Relaxed structures from a DFT study of these cases:
- the reaction Al* + F* + CF3COOH(g) → Al(CF3COO)* + HF(g) at a top Al atom (originally bonded to 3 F and 3 O) on fluorinated α-Al2O3(0001), with 10.2 F per nm²
- the reaction Al(CF3COO)* + 2 F* → Al vacancy + AlF2(CF3COO)(g) at a top Al atom (originally bonded to 3 F and 3 O) on fluorinated α-Al2O3(0001), with 10.2 F per nm²
- the reaction Al* + 3 F* → Al vacancy + AlF3(g) at a top Al atom (originally bonded to 3 F and 3 O) on fluorinated α-Al2O3(0001), with 10.2 F per nm²
- the reaction Al* + 3 F* + CF3COOH(g) → Al vacancy + AlF2(CF3COO)(g) + HF(g) at a top Al atom (originally bonded to 3 F and 3 O) on fluorinated α-Al2O3(0001), with 10.2 F per nm²
- a top Al atom (originally bonded to 3 F and 3 O) carrying 1 CF3COO (the surface has 1 F fewer) on fluorinated α-Al2O3(0001), with 10.2 F per nm²

They can include metastable forms and reference structures, such as a clean host or a free molecule. Learned potentials proposed many of the starting structures, and made any amorphous part.

A slab (Al56C2F30O72), relaxed in r2SCAN+rVV10 with the first 42 atoms held:
160
Lattice="12.5758 0 0 -6.2879 10.891 0 0 0 30" pbc="T T F"
F 8.126 1.446 6.001
F 3.639 3.002 6.001
F -0.848 4.56 6
F 7.23 6.113 6.001
F 2.74 7.672 6
F -1.755 9.225 6
F 6.331 10.783 6
Al 0.031 0.167 7.603
Al 8.114 1.724 7.604
Al 3.624 3.28 7.603
Al -0.867 4.836 7.604
Al 7.217 6.391 7.604
Al 2.726 7.947 7.604
Al -1.766 9.503 7.603
F 8.436 0.029 8.319
F 3.944 1.584 8.319
F -0.547 3.14 8.318
F 7.538 4.697 8.318
F 3.046 6.253 8.318
F -1.445 7.808 8.318
F 6.639 9.364 8.318
O 11.106 0.622 8.385
O 1.325 1.072 8.357
O 6.614 2.178 8.385
O 9.409 2.628 8.357
O 2.123 3.734 8.385
O 4.918 4.184 8.357
O -2.368 5.29 8.385
O 0.427 5.74 8.357
O 5.716 6.846 8.385
O -4.065 7.295 8.357
O 1.225 8.402 8.385
O 4.02 8.852 8.357
O -3.267 9.957 8.384
O -0.472 10.407 8.357
Al 5.508 1.033 9.221
Al 1.017 2.589 9.221
Al 9.102 4.145 9.221
Al 4.61 5.701 9.221
Al 0.118 7.257 9.221
Al -4.372 8.813 9.221
Al 3.712 10.369 9.221
Al 2.663 0.473 9.542
Al 10.745 2.024 9.546
Al 6.255 3.58 9.547
Al 1.766 5.136 9.54
Al -2.729 6.691 9.542
Al 5.359 8.25 9.542
Al 0.868 9.809 9.539
O 4.288 0.11 10.461
O 6.816 0.523 10.487
O 9.608 0.899 10.472
O -0.202 1.666 10.471
O 2.321 2.085 10.489
O 5.119 2.455 10.468
O 7.882 3.221 10.471
O 10.406 3.635 10.488
O 0.628 4.013 10.47
O 3.386 4.784 10.46
O 5.918 5.198 10.481
O 8.713 5.566 10.472
O -1.1 6.328 10.469
O 1.422 6.748 10.488
O 4.22 7.127 10.468
O 6.985 7.89 10.468
O -3.067 8.306 10.485
O -0.268 8.677 10.461
O 2.493 9.445 10.468
O 5.018 9.862 10.489
O -4.762 10.235 10.467
Al 0.017 0.012 11.297
Al 8.094 1.567 11.312
Al 3.611 3.13 11.305
Al -0.885 4.669 11.293
Al 7.199 6.229 11.297
Al 2.709 7.79 11.29
Al -1.777 9.349 11.273
Al 5.375 1.037 11.83
Al 0.895 2.582 11.824
Al 8.954 4.135 11.832
Al 4.48 5.702 11.816
Al -0.012 7.248 11.808
Al -4.508 8.812 11.816
Al 3.582 10.368 11.819
O 11.155 0.513 12.634
O 3.861 1.691 12.643
O 6.673 2.057 12.632
O 2.174 3.621 12.637
O 4.689 4.065 12.619
O -2.319 5.177 12.635
O 5.765 6.746 12.628
O 8.289 7.154 12.646
O -1.533 7.906 12.632
O 1.279 8.283 12.621
O -3.226 9.855 12.628
O -0.698 10.261 12.634
O 8.36 0.134 12.663
O 1.107 0.927 12.659
O 9.188 2.482 12.658
O -0.623 3.249 12.653
O 7.447 4.801 12.665
O 0.206 5.601 12.665
O 2.964 6.364 12.652
O 3.801 8.711 12.651
O 6.562 9.476 12.655
Al 2.754 0.582 13.602
Al 10.807 2.123 13.578
Al 6.282 3.662 13.632
Al 1.844 5.221 13.576
Al -2.67 6.784 13.562
Al 5.429 8.35 13.582
Al 0.936 9.899 13.559
Al -1.927 9.343 13.845
Al 12.467 0.009 13.89
Al 7.93 1.551 13.923
Al 3.515 3.113 13.911
Al -1.009 4.662 13.887
Al 7.068 6.227 13.887
Al 2.597 7.778 13.878
O 2.378 1.976 14.743
F 5.077 2.692 14.675
O 10.463 3.53 14.74
O -2.995 8.187 14.727
F -0.318 8.758 14.672
O 5.067 9.758 14.741
O 6.863 0.372 14.772
F 9.529 1.003 14.82
O -0.421 1.521 14.767
O 7.676 3.078 14.777
F 0.555 4.127 14.808
O 3.166 4.643 14.762
O 5.971 5.119 14.754
F 8.65 5.687 14.797
O -1.319 6.176 14.785
O 1.485 6.642 14.761
F 4.153 7.238 14.798
O 6.779 7.753 14.762
O 2.269 9.276 14.765
F -4.837 10.343 14.823
O -2.204 10.819 14.792
Al -0.032 7.134 15.418
Al 0.877 2.429 15.51
Al 8.961 3.989 15.513
Al 4.463 5.53 15.526
Al -4.497 8.652 15.5
Al 3.557 10.202 15.502
Al 5.429 0.474 15.811
F 5.267 1.633 16.962
O -0.648 9.899 16.954
F 0.835 2.712 17.116
F 8.993 4.301 17.114
F 4.392 5.859 17.122
O -0.136 7.72 17.086
F -4.417 8.887 17.115
F 3.471 10.411 17.12
C -0.393 8.868 17.578
C -0.37 8.97 19.125
F -1.524 9.484 19.54
F 0.626 9.785 19.472
F -0.186 7.786 19.687

A slab (Al56C2F30O72), relaxed in r2SCAN+rVV10 with the first 42 atoms held:
160
Lattice="12.5758 0 0 -6.2879 10.891 0 0 0 30" pbc="T T F"
F 8.126 1.446 6.001
F 3.639 3.002 6.001
F -0.848 4.56 6
F 7.23 6.113 6.001
F 2.74 7.672 6
F -1.755 9.225 6
F 6.331 10.783 6
Al 0.031 0.167 7.603
Al 8.114 1.724 7.604
Al 3.624 3.28 7.603
Al -0.867 4.836 7.604
Al 7.217 6.391 7.604
Al 2.726 7.947 7.604
Al -1.766 9.503 7.603
F 8.436 0.029 8.319
F 3.944 1.584 8.319
F -0.547 3.14 8.318
F 7.538 4.697 8.318
F 3.046 6.253 8.318
F -1.445 7.808 8.318
F 6.639 9.364 8.318
O 11.106 0.622 8.385
O 1.325 1.072 8.357
O 6.614 2.178 8.385
O 9.409 2.628 8.357
O 2.123 3.734 8.385
O 4.918 4.184 8.357
O -2.368 5.29 8.385
O 0.427 5.74 8.357
O 5.716 6.846 8.385
O -4.065 7.295 8.357
O 1.225 8.402 8.385
O 4.02 8.852 8.357
O -3.267 9.957 8.384
O -0.472 10.407 8.357
Al 5.508 1.033 9.221
Al 1.017 2.589 9.221
Al 9.102 4.145 9.221
Al 4.61 5.701 9.221
Al 0.118 7.257 9.221
Al -4.372 8.813 9.221
Al 3.712 10.369 9.221
Al 2.661 0.468 9.542
Al 10.749 2.026 9.541
Al 6.258 3.585 9.539
Al 1.765 5.141 9.542
Al -2.73 6.692 9.546
Al 5.356 8.248 9.546
Al 0.867 9.803 9.54
O 4.29 0.105 10.468
O 6.811 0.524 10.487
O 9.61 0.903 10.467
O -0.201 1.666 10.468
O 2.322 2.083 10.485
O 5.121 2.453 10.462
O 7.883 3.222 10.468
O 10.408 3.639 10.489
O 0.628 4.012 10.467
O 3.39 4.778 10.461
O 5.918 5.191 10.488
O 8.71 5.566 10.473
O -1.1 6.333 10.471
O 1.423 6.752 10.488
O 4.222 7.122 10.468
O 6.984 7.889 10.472
O -3.068 8.303 10.489
O -0.27 8.68 10.47
O 2.488 9.451 10.46
O 5.019 9.866 10.481
O -4.761 10.234 10.472
Al 0.013 0.005 11.297
Al 8.098 1.566 11.289
Al 3.612 3.126 11.273
Al -0.881 4.68 11.297
Al 7.196 6.235 11.313
Al 2.713 7.797 11.304
Al -1.783 9.337 11.293
Al 5.377 1.024 11.808
Al 0.882 2.588 11.816
Al 8.971 4.145 11.819
Al 4.477 5.705 11.83
Al -0.004 7.249 11.824
Al -4.52 8.803 11.832
Al 3.582 10.369 11.815
O 11.155 0.522 12.628
O 1.103 0.931 12.646
O 3.857 1.682 12.632
O 6.668 2.06 12.62
O 2.164 3.632 12.629
O 4.692 4.038 12.634
O -2.32 5.181 12.634
O 2.963 6.358 12.643
O 5.775 6.725 12.632
O 1.275 8.288 12.636
O 3.791 8.732 12.618
O -3.218 9.845 12.636
O 8.354 0.141 12.651
O 9.19 2.488 12.651
O -0.624 3.253 12.655
O 7.462 4.802 12.664
O 0.209 5.595 12.659
O 8.29 7.149 12.659
O -1.522 7.917 12.653
O 6.548 9.468 12.665
O -0.693 10.269 12.664
Al 2.72 0.561 13.562
Al 10.818 2.126 13.582
Al 6.325 3.676 13.559
Al 1.856 5.249 13.602
Al -2.667 6.791 13.579
Al 5.384 8.33 13.632
Al 0.946 9.889 13.574
Al 3.463 3.119 13.846
Al 12.457 0.004 13.887
Al 7.986 1.554 13.876
Al -1.007 4.677 13.89
Al 7.033 6.22 13.924
Al 2.617 7.78 13.91
Al -1.907 9.33 13.888
O 2.395 1.963 14.728
F 5.071 2.535 14.671
O 10.457 3.535 14.741
O 1.481 6.643 14.742
F 4.178 7.359 14.675
O -3.011 8.198 14.741
O 6.875 0.417 14.757
F 9.542 1.015 14.798
O -0.407 1.53 14.762
O 7.657 3.052 14.764
F 0.554 4.12 14.821
O 3.186 4.594 14.794
O 5.965 5.041 14.772
F 8.631 5.67 14.825
O -1.319 6.189 14.768
O 6.778 7.747 14.778
F -0.343 8.793 14.807
O 2.267 9.309 14.76
O 5.072 9.787 14.755
F -4.825 10.356 14.795
O -2.216 10.844 14.786
Al 5.361 0.91 15.418
Al 0.893 2.43 15.5
Al 8.946 3.975 15.502
Al -0.02 7.097 15.51
Al -4.514 8.66 15.512
Al 3.563 10.197 15.525
Al 4.53 5.145 15.81
O 4.764 3.681 16.956
F 4.359 6.301 16.962
O 5.283 1.503 17.082
F 0.971 2.674 17.114
F 8.852 4.167 17.122
F -0.056 7.386 17.115
F -4.485 8.984 17.111
F 3.485 10.523 17.122
C 5.052 2.658 17.576
C 5.189 2.725 19.118
F 6.488 2.638 19.417
F 4.706 3.864 19.579
F 4.544 1.705 19.675

A slab (Al56C2F30O72), relaxed in r2SCAN+rVV10 with the first 42 atoms held:
160
Lattice="12.5758 0 0 -6.2879 10.891 0 0 0 30" pbc="T T F"
F 8.126 1.446 6.001
F 3.639 3.002 6.001
F -0.848 4.56 6
F 7.23 6.113 6.001
F 2.74 7.672 6
F -1.755 9.225 6
F 6.331 10.783 6
Al 0.031 0.167 7.603
Al 8.114 1.724 7.604
Al 3.624 3.28 7.603
Al -0.867 4.836 7.604
Al 7.217 6.391 7.604
Al 2.726 7.947 7.604
Al -1.766 9.503 7.603
F 8.436 0.029 8.319
F 3.944 1.584 8.319
F -0.547 3.14 8.318
F 7.538 4.697 8.318
F 3.046 6.253 8.318
F -1.445 7.808 8.318
F 6.639 9.364 8.318
O 11.106 0.622 8.385
O 1.325 1.072 8.357
O 6.614 2.178 8.385
O 9.409 2.628 8.357
O 2.123 3.734 8.385
O 4.918 4.184 8.357
O -2.368 5.29 8.385
O 0.427 5.74 8.357
O 5.716 6.846 8.385
O -4.065 7.295 8.357
O 1.225 8.402 8.385
O 4.02 8.852 8.357
O -3.267 9.957 8.384
O -0.472 10.407 8.357
Al 5.508 1.033 9.221
Al 1.017 2.589 9.221
Al 9.102 4.145 9.221
Al 4.61 5.701 9.221
Al 0.118 7.257 9.221
Al -4.372 8.813 9.221
Al 3.712 10.369 9.221
Al 2.67 0.476 9.543
Al 10.752 2.031 9.534
Al 6.247 3.583 9.546
Al 1.767 5.134 9.549
Al -2.728 6.693 9.539
Al 5.358 8.246 9.541
Al 0.868 9.806 9.538
O 4.299 0.104 10.473
O 6.814 0.518 10.485
O 9.616 0.903 10.467
O -0.201 1.668 10.463
O 2.324 2.082 10.493
O 5.121 2.451 10.477
O 7.872 3.233 10.451
O 10.412 3.646 10.481
O 0.627 4.011 10.476
O 3.384 4.78 10.466
O 5.913 5.198 10.476
O 8.711 5.575 10.474
O -1.108 6.337 10.467
O 1.42 6.753 10.488
O 4.22 7.126 10.468
O 6.99 7.89 10.469
O -3.063 8.303 10.488
O -0.265 8.684 10.475
O 2.498 9.439 10.465
O 5.021 9.861 10.487
O -4.75 10.239 10.469
Al 0.03 0.014 11.285
Al 8.08 1.575 11.277
Al 3.608 3.125 11.335
Al -0.886 4.684 11.299
Al 7.181 6.23 11.304
Al 2.714 7.776 11.3
Al -1.778 9.346 11.286
Al 5.379 1.045 11.85
Al 0.905 2.602 11.834
Al 8.934 4.186 11.807
Al 4.463 5.692 11.829
Al 0 7.241 11.816
Al -4.485 8.797 11.817
Al 3.59 10.352 11.793
O 8.379 0.139 12.626
O 11.199 0.502 12.611
O 6.69 2.045 12.648
O 9.163 2.529 12.567
O 4.695 4.058 12.624
O 0.196 5.596 12.626
O 5.769 6.741 12.618
O 1.285 8.299 12.632
O 6.584 9.474 12.632
O -3.189 9.844 12.618
O 1.078 0.959 12.67
O 3.865 1.669 12.658
O -0.633 3.214 12.665
O 2.188 3.603 12.659
O 7.436 4.817 12.655
O -2.325 5.141 12.677
O 2.955 6.36 12.666
O 8.313 7.142 12.656
O -1.502 7.913 12.655
O 3.803 8.711 12.651
O -0.672 10.279 12.705
Al 10.71 2.092 13.376
Al 0.97 9.898 13.523
Al 2.699 0.547 13.553
Al 6.266 3.67 13.642
Al -2.645 6.785 13.592
Al 5.453 8.329 13.552
Al 1.807 5.193 13.658
Al 8.042 1.621 13.889
Al -0.947 4.643 13.912
Al 7.092 6.231 13.9
Al 2.601 7.775 13.896
Al -1.872 9.317 13.878
Al 6.221 10.858 13.898
Al 3.524 3.098 13.963
F 7.014 0.401 14.703
O 9.666 1.108 14.664
F 5.096 2.733 14.721
O 7.688 3.151 14.726
F 0.573 4.268 14.749
O 1.476 6.688 14.747
O 6.799 7.773 14.73
O -3.001 8.22 14.73
O 5.084 9.714 14.699
F -2.236 10.794 14.726
O 2.485 1.918 14.783
O 10.514 3.426 14.791
O 3.185 4.651 14.78
O 5.98 5.145 14.762
O -1.327 6.174 14.764
F 4.151 7.246 14.82
F -0.331 8.823 14.831
O 2.286 9.32 14.786
F 8.636 5.637 14.881
O -4.82 10.513 14.889
O -0.391 1.415 15.089
Al 3.596 10.334 15.298
Al 4.469 5.547 15.524
Al -0.037 7.1 15.496
Al -4.523 8.778 15.458
Al 8.963 3.955 15.61
Al 1.279 1.249 15.802
Al 10.712 1.949 16.073
F 9.077 2.471 16.688
F 10.391 0.251 16.807
O -2.742 4.761 17.06
F 4.46 5.814 17.139
F -0.085 7.273 17.122
F -4.519 8.846 17.1
O -1.202 3.122 17.348
F 1.207 1.351 17.429
C -1.776 4.207 17.65
C -1.236 4.89 18.929
F 0.088 4.977 18.877
F -1.764 6.086 19.104
F -1.577 4.108 19.966

A slab (Al56C2F30O72), relaxed in r2SCAN+rVV10 with the first 42 atoms held:
160
Lattice="12.5758 0 0 -6.2879 10.891 0 0 0 30" pbc="T T F"
F 8.126 1.446 6.001
F 3.639 3.002 6.001
F -0.848 4.56 6
F 7.23 6.113 6.001
F 2.74 7.672 6
F -1.755 9.225 6
F 6.331 10.783 6
Al 0.031 0.167 7.603
Al 8.114 1.724 7.604
Al 3.624 3.28 7.603
Al -0.867 4.836 7.604
Al 7.217 6.391 7.604
Al 2.726 7.947 7.604
Al -1.766 9.503 7.603
F 8.436 0.029 8.319
F 3.944 1.584 8.319
F -0.547 3.14 8.318
F 7.538 4.697 8.318
F 3.046 6.253 8.318
F -1.445 7.808 8.318
F 6.639 9.364 8.318
O 11.106 0.622 8.385
O 1.325 1.072 8.357
O 6.614 2.178 8.385
O 9.409 2.628 8.357
O 2.123 3.734 8.385
O 4.918 4.184 8.357
O -2.368 5.29 8.385
O 0.427 5.74 8.357
O 5.716 6.846 8.385
O -4.065 7.295 8.357
O 1.225 8.402 8.385
O 4.02 8.852 8.357
O -3.267 9.957 8.384
O -0.472 10.407 8.357
Al 5.508 1.033 9.221
Al 1.017 2.589 9.221
Al 9.102 4.145 9.221
Al 4.61 5.701 9.221
Al 0.118 7.257 9.221
Al -4.372 8.813 9.221
Al 3.712 10.369 9.221
Al 2.668 0.475 9.546
Al 10.749 2.026 9.538
Al 1.773 5.136 9.539
Al -2.731 6.695 9.537
Al 5.361 8.248 9.539
Al 0.867 9.809 9.538
Al 6.247 3.579 9.554
O 4.298 0.113 10.472
O 6.818 0.518 10.495
O 9.61 0.907 10.476
O -0.206 1.67 10.457
O 2.325 2.085 10.489
O 5.121 2.451 10.49
O 7.879 3.225 10.477
O 10.405 3.645 10.489
O 0.632 4.013 10.463
O 3.39 4.779 10.463
O 5.923 5.193 10.482
O 8.712 5.569 10.478
O -1.111 6.337 10.459
O 1.423 6.753 10.475
O 4.223 7.123 10.463
O 6.992 7.886 10.466
O -3.065 8.301 10.486
O -0.272 8.687 10.467
O 2.496 9.445 10.464
O 5.018 9.864 10.48
O -4.753 10.238 10.463
Al 0.028 0.016 11.287
Al 8.081 1.568 11.307
Al 3.602 3.123 11.341
Al -0.875 4.681 11.272
Al 7.188 6.232 11.303
Al 2.714 7.778 11.285
Al -1.789 9.356 11.286
Al 0.91 2.599 11.825
Al 8.952 4.168 11.818
Al 4.467 5.687 11.822
Al -0.004 7.255 11.796
Al -4.489 8.809 11.822
Al 3.596 10.35 11.794
Al 5.361 1.053 11.87
O 11.175 0.49 12.616
O 1.067 0.964 12.643
O 9.198 2.516 12.648
O -0.628 3.236 12.64
O 2.192 3.616 12.641
O 4.701 4.055 12.625
O 0.196 5.613 12.599
O 5.768 6.732 12.612
O -1.497 7.929 12.641
O 1.281 8.296 12.598
O 3.8 8.701 12.637
O 6.558 9.464 12.602
O -3.186 9.851 12.608
O 8.403 0.145 12.669
O 3.841 1.668 12.693
O 6.701 2.038 12.672
O 7.465 4.799 12.704
O -2.334 5.164 12.684
O 2.957 6.357 12.651
O 8.309 7.139 12.66
O -0.675 10.288 12.702
Al 10.797 2.065 13.43
Al 0.953 9.883 13.511
Al 2.634 0.543 13.639
Al 1.824 5.204 13.632
Al -2.63 6.829 13.567
Al 5.438 8.339 13.551
Al 6.255 3.652 13.65
Al 8.065 1.58 13.934
Al -0.916 4.7 13.855
Al 7.067 6.249 13.894
Al 2.589 7.769 13.87
Al -1.889 9.348 13.878
Al 6.244 10.834 13.899
Al 3.508 3.097 13.965
F 6.995 0.383 14.711
F 5.079 2.734 14.735
F 0.595 4.281 14.685
O 1.464 6.687 14.725
O 6.779 7.782 14.717
O -3.004 8.228 14.716
O 2.242 9.301 14.725
O 5.05 9.737 14.695
F -2.243 10.824 14.736
O 2.405 1.988 14.812
O 7.662 3.084 14.798
O -2.017 3.502 14.764
O 3.191 4.664 14.77
O 5.99 5.135 14.767
O -1.329 6.191 14.761
F 4.142 7.247 14.809
F -0.344 8.83 14.814
O -4.814 10.475 14.788
O 9.636 1.161 14.946
O -0.453 1.448 14.89
F 8.632 5.658 15.007
Al 3.533 10.286 15.312
Al 8.957 3.992 15.407
Al -4.537 8.817 15.441
Al 4.475 5.556 15.52
Al -0.035 7.119 15.499
Al 1.086 1.693 15.888
Al 10.936 2.237 16.108
F -0.099 2.926 16.71
F 9.547 3.331 16.907
F 4.478 5.807 17.137
F -0.069 7.331 17.119
F -4.541 8.693 17.081
O 3.582 10.113 17.109
F 1.309 0.864 17.29
O 10.834 1.175 17.59
C 10.396 0.046 17.896
C 4.166 10.529 19.386
F 4.416 9.235 19.501
F 2.962 10.793 19.916
F 11.374 0.335 20.031

A slab (Al56C2F30O72), relaxed in r2SCAN+rVV10 with the first 42 atoms held:
160
Lattice="12.5758 0 0 -6.2879 10.891 0 0 0 30" pbc="T T F"
F 8.126 1.446 6.001
F 3.639 3.002 6.001
F -0.848 4.56 6
F 7.23 6.113 6.001
F 2.74 7.672 6
F -1.755 9.225 6
F 6.331 10.783 6
Al 0.031 0.167 7.603
Al 8.114 1.724 7.604
Al 3.624 3.28 7.603
Al -0.867 4.836 7.604
Al 7.217 6.391 7.604
Al 2.726 7.947 7.604
Al -1.766 9.503 7.603
F 8.436 0.029 8.319
F 3.944 1.584 8.319
F -0.547 3.14 8.318
F 7.538 4.697 8.318
F 3.046 6.253 8.318
F -1.445 7.808 8.318
F 6.639 9.364 8.318
O 11.106 0.622 8.385
O 1.325 1.072 8.357
O 6.614 2.178 8.385
O 9.409 2.628 8.357
O 2.123 3.734 8.385
O 4.918 4.184 8.357
O -2.368 5.29 8.385
O 0.427 5.74 8.357
O 5.716 6.846 8.385
O -4.065 7.295 8.357
O 1.225 8.402 8.385
O 4.02 8.852 8.357
O -3.267 9.957 8.384
O -0.472 10.407 8.357
Al 5.508 1.033 9.221
Al 1.017 2.589 9.221
Al 9.102 4.145 9.221
Al 4.61 5.701 9.221
Al 0.118 7.257 9.221
Al -4.372 8.813 9.221
Al 3.712 10.369 9.221
Al 2.668 0.475 9.546
Al 10.749 2.026 9.538
Al 1.772 5.136 9.539
Al -2.731 6.695 9.537
Al 5.361 8.248 9.539
Al 0.867 9.809 9.538
Al 6.247 3.579 9.555
O 4.297 0.113 10.472
O 6.818 0.518 10.495
O 9.61 0.907 10.476
O -0.206 1.67 10.458
O 2.325 2.084 10.489
O 5.121 2.451 10.49
O 7.879 3.225 10.478
O 10.405 3.645 10.489
O 0.632 4.013 10.462
O 3.39 4.779 10.463
O 5.923 5.193 10.482
O 8.712 5.569 10.479
O -1.111 6.336 10.459
O 1.423 6.753 10.475
O 4.224 7.123 10.463
O 6.992 7.886 10.466
O -3.065 8.301 10.486
O -0.272 8.687 10.467
O 2.496 9.445 10.464
O 5.018 9.865 10.479
O -4.754 10.238 10.463
Al 0.027 0.016 11.288
Al 8.08 1.567 11.307
Al 3.601 3.124 11.34
Al -0.875 4.68 11.272
Al 7.189 6.233 11.303
Al 2.714 7.778 11.284
Al -1.789 9.356 11.287
Al 0.909 2.598 11.824
Al 8.951 4.168 11.819
Al 4.467 5.686 11.821
Al -0.005 7.255 11.796
Al -4.489 8.809 11.822
Al 3.595 10.35 11.794
Al 5.36 1.053 11.871
O 11.175 0.489 12.617
O 1.067 0.963 12.643
O 9.198 2.516 12.65
O -0.627 3.236 12.639
O 2.192 3.615 12.639
O 4.701 4.055 12.625
O 0.196 5.613 12.598
O 2.957 6.357 12.649
O 5.767 6.731 12.614
O -1.497 7.929 12.641
O 1.28 8.296 12.597
O 3.8 8.702 12.637
O 6.557 9.464 12.602
O -3.186 9.85 12.607
O 8.402 0.145 12.67
O 3.84 1.667 12.694
O 6.7 2.038 12.673
O 7.463 4.799 12.706
O -2.333 5.164 12.684
O 8.308 7.139 12.66
O -0.676 10.288 12.702
Al 10.799 2.067 13.428
Al 0.952 9.882 13.513
Al 2.633 0.542 13.641
Al 1.824 5.203 13.629
Al -2.63 6.828 13.568
Al 5.438 8.34 13.552
Al 6.254 3.652 13.653
Al 8.065 1.579 13.935
Al -0.916 4.701 13.855
Al 7.065 6.248 13.895
Al 2.59 7.769 13.868
Al -1.89 9.348 13.878
Al 6.244 10.835 13.902
Al 3.508 3.095 13.963
F 6.994 0.382 14.712
F 5.078 2.734 14.735
F 0.595 4.279 14.685
O 1.466 6.686 14.722
O 6.779 7.782 14.718
O -3.003 8.227 14.716
O 2.242 9.3 14.725
O 5.05 9.737 14.697
F -2.243 10.823 14.737
O 2.403 1.989 14.811
O 7.66 3.084 14.798
O -2.017 3.502 14.763
O 3.189 4.662 14.766
O 5.988 5.136 14.774
O -1.327 6.191 14.762
F 4.142 7.248 14.806
F -0.343 8.83 14.814
O -4.812 10.47 14.785
O 9.635 1.161 14.95
O -0.453 1.45 14.89
F 8.637 5.658 14.998
Al 3.532 10.285 15.314
Al 8.957 3.992 15.405
Al -4.537 8.816 15.441
Al 4.467 5.558 15.52
Al -0.03 7.116 15.499
Al 1.082 1.711 15.889
Al 10.929 2.234 16.107
F -0.108 2.932 16.711
F 9.544 3.33 16.906
F 4.426 5.813 17.136
F -0.047 7.325 17.119
F -4.539 8.69 17.081
O 3.575 10.114 17.111
F 1.31 0.874 17.285
O 10.828 1.175 17.592
C 10.38 0.05 17.9
C 4.119 10.548 19.394
F 4.347 9.251 19.528
F 2.91 10.837 19.899
F 11.326 0.346 20.049

A slab (Al56C2F30O72), relaxed in r2SCAN+rVV10 with the first 42 atoms held:
160
Lattice="12.5758 0 0 -6.2879 10.891 0 0 0 30" pbc="T T F"
F 8.126 1.446 6.001
F 3.639 3.002 6.001
F -0.848 4.56 6
F 7.23 6.113 6.001
F 2.74 7.672 6
F -1.755 9.225 6
F 6.331 10.783 6
Al 0.031 0.167 7.603
Al 8.114 1.724 7.604
Al 3.624 3.28 7.603
Al -0.867 4.836 7.604
Al 7.217 6.391 7.604
Al 2.726 7.947 7.604
Al -1.766 9.503 7.603
F 8.436 0.029 8.319
F 3.944 1.584 8.319
F -0.547 3.14 8.318
F 7.538 4.697 8.318
F 3.046 6.253 8.318
F -1.445 7.808 8.318
F 6.639 9.364 8.318
O 11.106 0.622 8.385
O 1.325 1.072 8.357
O 6.614 2.178 8.385
O 9.409 2.628 8.357
O 2.123 3.734 8.385
O 4.918 4.184 8.357
O -2.368 5.29 8.385
O 0.427 5.74 8.357
O 5.716 6.846 8.385
O -4.065 7.295 8.357
O 1.225 8.402 8.385
O 4.02 8.852 8.357
O -3.267 9.957 8.384
O -0.472 10.407 8.357
Al 5.508 1.033 9.221
Al 1.017 2.589 9.221
Al 9.102 4.145 9.221
Al 4.61 5.701 9.221
Al 0.118 7.257 9.221
Al -4.372 8.813 9.221
Al 3.712 10.369 9.221
Al 2.673 0.477 9.539
Al 10.75 2.033 9.536
Al 6.251 3.584 9.545
Al -2.726 6.692 9.54
Al 5.358 8.245 9.538
Al 0.868 9.805 9.539
Al 1.763 5.133 9.553
O 4.301 0.105 10.47
O 6.817 0.519 10.489
O 9.615 0.903 10.469
O -0.203 1.671 10.466
O 2.324 2.082 10.491
O 5.125 2.452 10.474
O 7.877 3.229 10.453
O 10.415 3.643 10.486
O 0.622 4.01 10.487
O 3.383 4.779 10.466
O 5.913 5.199 10.472
O 8.715 5.572 10.472
O -1.107 6.336 10.472
O 1.419 6.751 10.489
O 4.219 7.125 10.468
O 6.987 7.893 10.459
O -3.062 8.306 10.481
O -0.265 8.683 10.475
O 2.497 9.439 10.466
O 5.019 9.862 10.485
O -4.75 10.242 10.466
Al 0.028 0.016 11.269
Al 8.085 1.577 11.285
Al 3.611 3.125 11.324
Al -0.895 4.688 11.323
Al 7.185 6.231 11.299
Al 2.711 7.774 11.3
Al -1.777 9.343 11.284
Al 5.392 1.045 11.843
Al 0.899 2.609 11.838
Al 8.941 4.186 11.815
Al 4.465 5.691 11.828
Al -0.008 7.237 11.826
Al -4.486 8.795 11.807
Al 3.587 10.351 11.792
O 8.384 0.14 12.636
O 11.192 0.503 12.61
O 3.877 1.673 12.643
O 9.176 2.534 12.593
O 4.698 4.057 12.623
O 7.429 4.809 12.637
O 0.2 5.593 12.642
O 5.768 6.74 12.616
O 8.305 7.157 12.627
O 1.282 8.296 12.633
O 3.8 8.709 12.649
O 6.579 9.469 12.621
O -3.191 9.845 12.61
O 1.082 0.957 12.662
O 6.699 2.046 12.651
O -0.634 3.21 12.705
O 2.19 3.601 12.661
O -2.304 5.132 12.675
O 2.955 6.358 12.668
O -1.513 7.908 12.66
O -0.673 10.279 12.7
Al 10.718 2.089 13.409
Al 2.719 0.549 13.514
Al 5.448 8.317 13.55
Al 0.965 9.896 13.525
Al -2.669 6.769 13.619
Al 6.285 3.673 13.65
Al 1.805 5.194 13.663
Al 8.045 1.625 13.899
Al 3.546 3.115 13.941
Al 7.108 6.237 13.889
Al 2.598 7.77 13.896
Al -1.873 9.309 13.873
Al 6.209 10.835 13.859
Al -0.96 4.648 13.96
F 7.014 0.399 14.704
O 9.661 1.122 14.699
F 5.103 2.735 14.717
F 8.694 5.693 14.676
O 6.802 7.779 14.729
O -3.007 8.236 14.738
O 5.081 9.711 14.69
F -2.241 10.799 14.71
O 2.512 1.924 14.764
O 7.692 3.13 14.757
F 0.581 4.26 14.773
O 3.194 4.652 14.779
O 5.995 5.15 14.756
O -1.316 6.194 14.782
O 1.479 6.686 14.758
F 4.16 7.247 14.812
F -0.328 8.835 14.822
O 2.282 9.315 14.784
O 10.523 3.472 14.93
O -4.832 10.524 14.879
O -0.405 1.413 15.031
Al 3.591 10.324 15.291
Al 4.485 5.548 15.521
Al -0.029 7.114 15.517
Al -4.526 8.78 15.463
Al 1.26 1.259 15.682
Al 8.866 3.984 15.736
Al 10.715 1.938 16.086
F 10.39 0.198 16.803
F 9.26 2.567 16.845
F 8.686 5.016 17.011
F 4.416 5.815 17.135
F -0.044 7.365 17.133
F -4.542 9.023 17.095
O 1.216 1.679 17.405
O -0.862 2.508 17.548
C 0.286 2.318 17.982
F 1.379 4.065 19.055
C 0.67 2.968 19.333
F 1.415 2.133 20.046
F -0.409 3.301 20.02
